compound & case & functional & remark & C_Q (e²qQ/h) of ⁶⁷Zn [MHz] & η$_Q$ \\
\hline
In-Ga-Zn oxide (amorphous, 4:2:3 metal atomic ratio) & Zn atom (bonded to 5 O; 3.49 Å from the defect) at interstitial H (charge -1; as H on metal; nearest metals In at 1.9 Å, In at 1.9 Å, Zn at 3.5 Å, Zn at 3.5 Å and In at 3.6 Å) & r²SCAN & such values missed their lab check; a learned potential made the glass; usually not the lowest form at this charge; includes a lasting rearrangement of the glass & 16.0 & 0.84 \\